Computed values

compound & space group & experimental value & method & bulk modulus [GPa] \\
\hline
SrZnSiS$_{4}$ & P3$_{1}$ & - & r2SCAN+rVV10 & 42 \\
Y$_{2}$Co$_{3}$Al$_{9}$ & C2/c & - & r²SCAN & 120 \\
InBi$_{3}$ & P$\bar{3}$m1 & - & r2SCAN+rVV10 & 35 \\
karrooite (MgTi2O5) & Cmcm & bulk modulus 158 GPa (karrooite, pseudobrookite type, disordered cations, isothermal, K' fixed at 4, high-pressure X-ray diffraction) & r²SCAN & 174 \\
Al$_{2}$VO$_{4}$ & Imma & - & r2SCAN+U & 216 \\
V2O5 & P4/n & V2O5 (Pmmn): bulk modulus 50 GPa & r2SCAN+rVV10 & 40 \\
Sc$_{4}$SeS$_{4}$ & C2/m & - & r²SCAN & 73 \\
SmY$_{3}$O$_{6}$ & Ia$\bar{3}$ & - & r²SCAN & 148 \\
MnAlSi & Fdd2 & - & r2SCAN+rVV10 & 123 \\
MgSnVO$_{3}$F$_{3}$ & P2$_{1}$/c & - & r²SCAN & 148 \\
Tl$_{2}$Ti$_{2}$O$_{7}$ & C2/m & - & r²SCAN & 119 \\
La$_{3}$Cu$_{9}$Zn$_{2}$ & Immm & - & r²SCAN & 87 \\
Tb$_{4}$Fe$_{2}$O$_{9}$ & P2$_{1}$/c & - & r²SCAN & 126 \\
Si3Te5Se & P21/c & - & r²SCAN & 16 \\
In2Te & P-3m1 & - & r2SCAN+rVV10 & 25 \\
Ti$_{2}$Ta$_{8}$O & C2/m & - & r²SCAN & 195 \\
ScNb2MoC3H & R3m & - & r²SCAN & 234 \\
Sr$_{2}$AgCu$_{2}$V$_{3}$O$_{12}$ & I4$_{1}$/a & - & r2SCAN+U & 98 \\
ZrTi$_{2}$O$_{3}$ & P$\bar{6}$2m & - & r2SCAN+U & 183 \\
MgGa2GeSb4 & I-4 & - & r2SCAN+rVV10 & 50 \\
SrFeO4 & I41/a & - & r2SCAN+U & 77 \\
HfO2 & C2/m & HfO2 (PbCl2 type, Pnma): bulk modulus 340 GPa & r²SCAN & 183 \\
Ge$_{2}$Si$_{2}$OS$_{7}$ & I4$_{1}$/a & - & r²SCAN & 12 \\
HfSnGeO$_{6}$ & P4$_{2}$nm & - & r²SCAN & 227 \\
Cu2CdP8 & C2/c & - & r2SCAN+rVV10 & 75 \\
Cu$_{2}$Pd$_{3}$O$_{5}$ & Cccm & - & r2SCAN+U & 175 \\
Hf2Ti3GeO12 & Pc & - & r²SCAN & 201 \\
Co$_{4}$PtGa$_{5}$ & R$\bar{3}$m & - & r²SCAN & 180 \\
BaPt$_{3}$Si & P4mm & - & PBEsol & 136 \\
Y$_{2}$HfN$_{3}$ & C2/m & - & r²SCAN & 204 \\
Ba$_{2}$PI & R$\bar{3}$m & - & r2SCAN+rVV10 & 30 \\
dimorphite (tetraarsenic trisulfide) & - & bulk modulus 17 GPa (dimorphite, static compression) & r2SCAN+rVV10 & 12 \\